Simulation summary

| Compound | Case | Functional | ¹⁴N A-tensor eigenvalue of smallest magnitude [MHz] | ¹⁴N A-tensor eigenvalue of intermediate magnitude [MHz] | ¹⁴N HFC tensor principal value of greatest magnitude [MHz] | Core spin-polarisation contribution to the ¹⁴N Fermi contact term [MHz] |
|---|---|---|---|---|---|---|
| w-AlN | C substitutional on N paired with a Sc substitutional on Al, charge 0, spin 1/2, about C3v symmetry, nucleus: N with 4 Al at 1.90 to 1.93 Å, 5.13 Å from the atom with the most spin | HSE06 | 0.14 | 0.14 | 0.79 | -0.17 |